Calculated properties

| Compound | System | Functional | Remark | Mean adsorption energy per N atom, N taken from gaseous NH3 minus 3/2 H2, negative if exothermic [eV] |
|---|---|---|---|---|
| layer of N adatoms on Ni/Si-terminated NiSi(010) | b < a < c setting, 10.4 N/nm² | rev-vdW-DF2 | this method missed its lab check on pure metals | 0.21 |
| atomic N adsorbed as a layer on the Si-terminated (021) face of ZrSi2 | axes c < a < b, 9.8 N atoms/nm² | BEEF-vdW on rescaled rev-vdW-DF2 geometries | the same calculation in rev-vdW-DF2 missed its lab check on pure metals; the layer reconstructs the surface, and other reconstructions may be lower | 0.02 |